GeSiCSn in No. 6, substitutional B impurity at the C site (B_C) (next to 3 Si and 1 Sn), 16.7% B; vdW-DF-cx; average DOS within approximately ±0.4 eV of the Fermi level 0.093 states/eV per atom
Pt2CuAl6 in P-3m1, Ge substituting for Al (next to 6 Al and 4 Pt), 4.17% Ge; DFT (LDA); average DOS within approximately ±0.4 eV of the Fermi level 0.329 states/eV per atom
Pd3In2PCl in No. 160, neutral vacancy on the Cl sublattice (V_Cl), 28-atom cell; DFT-PBEsol; average DOS within approximately ±0.4 eV of the Fermi level 0.435 states/eV per atom
CrZn3As2Cl2 in No. 35, neutral vacancy on the As sublattice (V_As), 32-atom cell; r²SCAN+rVV10; average DOS within approximately ±0.4 eV of the Fermi level 0.182 states/eV per atom; electron spin polarization in an energy window around EF 82.08 %; total spin magnetic moment of the cell 15 μ_B; largest local magnetic moment (spin contribution) 3.498 μ_B
Ti3V2Ge3 in P63/mcm, Fe substituting for V, 1 in 8; DFT-PBE; average DOS within approximately ±0.4 eV of the Fermi level 0.786 states/eV per atom; electron spin polarization in an energy window around EF 1.06 %; total spin magnetic moment of the cell 2.123 μ_B; largest local magnetic moment (spin contribution) 1.933 μ_B
TaNbCN in No. 156, neutral vacancy on the Nb sublattice (V_Nb), 36-atom cell; DFT-PBEsol; average DOS within approximately ±0.4 eV of the Fermi level 0.507 states/eV per atom
CoNiSi2 in No. 31, substitutional Sb impurity at the Si site (Sb_Si) (site 2 of 2), under -1.5% of biaxial strain in the (100) plane (on the ordered crystal's own axes), 6.25% Sb; DFT (r2SCAN); average DOS within approximately ±0.4 eV of the Fermi level 0.276 states/eV per atom
Zr4RuPt3Si4 in Pm, Sb substituting for Si (site 2 of 4), 1 in 8; DFT-PBE; average DOS within approximately ±0.4 eV of the Fermi level 0.477 states/eV per atom
Sb2Ga2Se4TeS in No. 6; r²SCAN+rVV10; average DOS within approximately ±0.4 eV of the Fermi level 0.221 states/eV per atom
GeSb2Se2Te2 in No. 166, substitutional Bi impurity at the Se site (Bi_Se), 1 in 8; LAK; average DOS within approximately ±0.4 eV of the Fermi level 0.348 states/eV per atom
Ir2PtNiSi4 in No. 6, substitutional Ru impurity at the Ir site (Ru_Ir) (next to 2 Ir, 2 Ni and 6 Si), 1 in 8; DFT (LDA); average DOS within approximately ±0.4 eV of the Fermi level 0.255 states/eV per atom
TiNb2Mo2N5 in P3m1, neutral Nb vacancy (site 2 of 2), 40-atom cell; DFT-PBE; average DOS within approximately ±0.4 eV of the Fermi level 0.370 states/eV per atom
Zr2Ta5C7 in No. 12, substitutional P impurity at the C site (P_C) (site 3 of 4), 1 in 21; DFT-PBE; average DOS within approximately ±0.4 eV of the Fermi level 0.300 states/eV per atom
CoFe in R-3m; DFT-PBEsol; average DOS within approximately ±0.4 eV of the Fermi level 1.199 states/eV per atom; electron spin polarization in an energy window around EF -38.27 %; largest local magnetic moment (spin contribution) 2.447 μ_B [experimental value: Fe0.5Co0.5 (alloy): ordered moment = 2.9 μB (for Fe, neutron diffraction)]
half-Heusler TiFeSb, substitutional Nb impurity at the Ti site (Nb_Ti), 1 in 8; DFT-PBEsol; average DOS within approximately ±0.4 eV of the Fermi level 0.909 states/eV per atom; electron spin polarization in an energy window around EF -58.34 %; total spin magnetic moment of the cell 6.612 μ_B; largest local magnetic moment (spin contribution) 1.079 μ_B
In6As2SbP3 in No. 8; revPBE; average DOS within approximately ±0.4 eV of the Fermi level 0.421 states/eV per atom
NiZnAl4 in No. 97, substitutional Mn impurity at the Ni site (Mn_Ni), 1 in 4; DFT (LDA); average DOS within approximately ±0.4 eV of the Fermi level 0.437 states/eV per atom; total spin magnetic moment of the cell 0.000 μ_B; largest local magnetic moment (spin contribution) 0.000 μ_B; electron spin polarization in an energy window around EF -8.66 %
Ag in No. 12; revPBE; average DOS within approximately ±0.4 eV of the Fermi level 0.267 states/eV per atom
Si4CGe3 in No. 160, substitutional Al impurity at the Si site (Al_Si) (site 1 of 4), 25% Al; DFT (r2SCAN); average DOS within approximately ±0.4 eV of the Fermi level 0.175 states/eV per atom
cubic NbC, neutral vacancy on the Nb sublattice (V_Nb), 54-atom cell; DFT-PBE; average DOS within approximately ±0.4 eV of the Fermi level 0.339 states/eV per atom
Ti3NbN4 in No. 166, substitutional W impurity at the Nb site (W_Nb), 1 in 4; DFT (LDA); average DOS within approximately ±0.4 eV of the Fermi level 0.409 states/eV per atom
Nb3As in No. 223, substitutional Ge impurity at the As site (Ge_As), 12.5% Ge; TPSS; average DOS within approximately ±0.4 eV of the Fermi level 0.772 states/eV per atom
HfTa2C3 in P2/m, Si substituting for C (site 2 of 4), 16.7% Si; DFT-PBE; average DOS within approximately ±0.4 eV of the Fermi level 0.302 states/eV per atom
TiSnSe4 in No. 164; DFT (LDA); average DOS within approximately ±0.4 eV of the Fermi level 0.284 states/eV per atom